DFT results

With HSE06, we obtain for a Pb dopant on a Ba site (12-fold site) in monoclinic BaHf₂O₅ (#12) (1 in 6) (remark: doubtful: the result may have an error that comes from the set-up or the analysis) a mean distance from the doped site to its 12 nearest neighbours of 2.993 Å.

Calculations on a Ge dopant on a Pb site in AuCu3-type Pb₃U (#221) (1 in 24) with PBEsol (remark: not the ground state) yield a mean distance from the doped site to its 12 nearest neighbours of 3.266 Å and a change in volume per atom of -1.171 %.